Q: What does DFT-PBEsol give for S<sub>Cl</sub> in cesium silver antimony chloride in #139 (1 out of 18)?
A: The lattice parameter a is 7.449 Å, the unit cell dimension c is 10.44 Å, the average of the 2 shortest interatomic distances from the doping site is 2.423 Å and the volumetric strain based on volume per atom is -1.802 %.

Q: What does DFT (r2SCAN) give for neutral V<sub>Mg</sub> (next to 4 Ga and 4 K) in K<sub>2</sub>Mg<sub>3</sub>Ga<sub>3</sub> in #160 (32-atom simulation cell)?
A: The DOS within ~0.4 eV of E<sub>F</sub> is 0.290 states/eV per atom.